| formula | space group | theory | compression modulus [GPa] |
|---|---|---|---|
| monoclinic TiGe₃Si₂N₈ | Pm, No. 6 | PET-MAD-S 1.6 (machine-learned potential) | 193 |
| InAsO4 | P3121 | SevenNet-0+D3(BJ) (machine-learned potential) | 22 |
| trigonal AgCu₂Al | P3m1, No. 156 | PET-MAD-S 1.6 (machine-learned potential) | 120 |
| orthorhombic Ga₂AlAs₃ | C222₁, No. 20 | SevenNet-0 (machine-learned potential) | 61 |